r2SCAN meta-GGA gives a pair made of a C dopant on a P site and a C dopant on a P site (CP–CP) in zinc-blende InP (charge +2, Cs symmetry, local vibrational mode: the 2nd highest of 5, in a phonon gap) a mode kinetic energy fraction on one of the two defect C atoms of 0.58, a fraction of the mode's kinetic energy on the other of the two defect C atoms of 0.12, a squared amplitude of the normalised mass-weighted eigenvector on one In atom at a distance of 2.33 Å from the defect C of 0.04 and an angle between ⟨100⟩ and the displacement of one of the two C atoms in the defect of 0 deg.